Within PBEsol, Mg2SSe in P-4m2 is found to have a c33 of 63.73 GPa, a c44 of 24.34 GPa, a Hill-averaged Poisson ratio of 0.359, a longitudinal wave speed cL in a polycrystal of 5.231 km/s, an isotropic aggregate VS of 2.450 km/s and a θD from the mean sound velocity of 283.5 K.
rhombohedral KRbCu2O3 in R-3m was studied in PBE, where its c33 equals 21.11 GPa and its c44 equals 1.62 GPa.
Within PBEsol, β-AgI in P63mc is found to have a c33 of 48.47 GPa, a c44 of 5.48 GPa, a Hill-averaged Poisson ratio of 0.412, a longitudinal wave speed cL in a polycrystal of 2.711 km/s, an isotropic aggregate VS of 1.047 km/s and a θD from the mean sound velocity of 109.7 K. In the lab, it shows a C33 of 35.4 GPa (wurtzite, 298 K), a C44 of 3.73 GPa (β, single crystal, 298 K, constant electric field), a Poisson's ratio of 0.4 (β) and a Debye temperature of 116 K (β, single crystal). In the lab, AgI (phase not stated) shows a longitudinal speed of sound of 2.29 km/s (298 K) and a transverse speed of sound of 0.88 km/s (298 K).
hexagonal La5Pb3Br in P63/mcm was studied in PBEsol, where its c33 equals 72.90 GPa, its c44 equals 30.49 GPa, its Hill-averaged Poisson ratio equals 0.260, its longitudinal wave speed cL in a polycrystal equals 3.398 km/s, its isotropic aggregate VS equals 1.934 km/s and its θD from the mean sound velocity equals 203.9 K.
GaBP2 in R3m was studied in LDA, where its c33 equals 294.0 GPa, its c44 equals 76.44 GPa, its Hill-averaged Poisson ratio equals 0.209, its hardness (Vickers, empirical estimate) equals 12.62 GPa, its longitudinal wave speed cL in a polycrystal equals 7.682 km/s and its isotropic aggregate VS equals 4.657 km/s.
tetragonal ScInN2 in P4/mmm was studied in PBEsol, where its c33 equals 315.4 GPa and its c44 equals 130.1 GPa.
Within GFN1-xTB (tight binding), tetragonal CSi7 in I-42m is found to have a c33 of 158.3 GPa, a c44 of 71.89 GPa, a Hill-averaged Poisson ratio of 0.278, a hardness (Vickers, empirical estimate) of 8.523 GPa, a longitudinal wave speed cL in a polycrystal of 8.908 km/s and an isotropic aggregate VS of 4.941 km/s.
hexagonal ScIrSb in P-62m was studied in PBEsol, where its c33 equals 232.2 GPa, its c44 equals 42.61 GPa, its Hill-averaged Poisson ratio equals 0.345, its longitudinal wave speed cL in a polycrystal equals 4.667 km/s, its isotropic aggregate VS equals 2.272 km/s and its θD from the mean sound velocity equals 286.8 K.
NaLiCu2Se2 in P4mm was studied in PBEsol, where its c33 equals 33.98 GPa, its c44 equals 17.01 GPa, its Hill-averaged Poisson ratio equals 0.284, its longitudinal wave speed cL in a polycrystal equals 3.503 km/s, its isotropic aggregate VS equals 1.925 km/s and its θD from the mean sound velocity equals 247.0 K.
tetragonal InGa3P4 in P-4m2 (fixed InGa3As4 cell) was studied in PBEsol, where its c33 equals 87.07 GPa, its c44 equals 48.59 GPa, its Hill-averaged Poisson ratio equals 0.149, its longitudinal wave speed cL in a polycrystal equals 5.054 km/s, its isotropic aggregate VS equals 3.245 km/s and its θD from the mean sound velocity equals 367.8 K.
CsGeFI2 in P4/mmm was studied in r2SCAN, where its c33 equals 68.46 GPa, its c44 equals 14.74 GPa, its Hill-averaged Poisson ratio equals 0.270, its longitudinal wave speed cL in a polycrystal equals 3.187 km/s, its isotropic aggregate VS equals 1.790 km/s and its θD from the mean sound velocity equals 183.7 K.
Within PBEsol, rhombohedral MgGeN2 in R3m is found to have a c33 of 304.6 GPa, a c44 of 52.25 GPa, a Hill-averaged Poisson ratio of 0.285, a longitudinal wave speed cL in a polycrystal of 7.330 km/s, an isotropic aggregate VS of 4.021 km/s and a θD from the mean sound velocity of 583.5 K.
Within revPBE, wurtzite CdTe in P63mc is found to have a c33 of 56.71 GPa, a c44 of 10.76 GPa, a Hill-averaged Poisson ratio of 0.324, a longitudinal wave speed cL in a polycrystal of 3.024 km/s, an isotropic aggregate VS of 1.543 km/s and a θD from the mean sound velocity of 153.7 K. As measured, CdTe (F-43m) has a Poisson's ratio of 0.4 and a Debye temperature of 160.8 K (from elastic constants, limit T to 0 K). As measured, CdTe (zincblende, F-43m) has a longitudinal speed of sound of 3.4 km/s (300 K) and a transverse speed of sound of 1.7 km/s (300 K).
tetragonal CsY2CAs in P4mm was studied in PBE, where its c33 equals 27.20 GPa and its c44 equals 3.59 GPa.
Within PBE, wurtzite AlN in P63mc is found to have a c33 of 355.4 GPa, a c44 of 112.1 GPa, a Hill-averaged Poisson ratio of 0.241, a hardness (Vickers, empirical estimate) of 18.33 GPa, a longitudinal wave speed cL in a polycrystal of 10.55 km/s and an isotropic aggregate VS of 6.158 km/s. When it is measured, the C33 is 390 GPa (wurtzite, 300 K), the C44 is 120 GPa (wurtzite, 300 K), the Poisson's ratio is 0.25 (ceramic, hot-pressed), the Vickers hardness is 1230 kgf/mm² (wurtzite), the longitudinal speed of sound is 10400 m/s (single crystal, thickness extensional mode) and the transverse speed of sound is 6333 m/s (wurtzite).
Within r2SCAN, AcN in P63mc is found to have a c33 of 79.61 GPa, a c44 of 30.17 GPa, a Hill-averaged Poisson ratio of 0.396, a longitudinal wave speed cL in a polycrystal of 3.602 km/s, an isotropic aggregate VS of 1.496 km/s and a θD from the mean sound velocity of 172.5 K.